DFT results

Zn₄AsPN₆ (space group Cm, monoclinic) by PBEsol+D3(BJ) → volume per atom 11 A^3/atom
Na₂PdS₂ (space group Immm, orthorhombic) by r2SCAN → static ε_r 13
In2AlGaS4 (space group C2) by AM05 (remark: doubtful: it relaxed to a cell whose proportions differ from the given one's by over 8%) → ΔE_f -0.6 eV per atom
LaTeF (space group P4/nmm) by HSE06 → computed E_g 1.3 eV